DFT results

Crystal, System, Method, Remark, Eb/n relative to isolated adatoms (positive = attractive) [eV], Energy cost of splitting off one atom as an isolated adatom [eV], Eb/n relative to isolated gas-phase atoms (positive = bound) [eV], Reaction energy for dissociation into adsorbed fragments of 4 and 2 atoms [eV], Reaction energy for dissociation into adsorbed fragments of 3 and 3 atoms [eV]
cluster of 6 Bi atoms on the bare (0001) surface of α-Al₂O₃, "most favorable adsorption geometry found, cluster unreacted with the surface", rev-vdW-DF2, the same calculation in r2SCAN+rVV10 missed its lab check, 1.40, 1.77, 2.50, 0.74, 1.02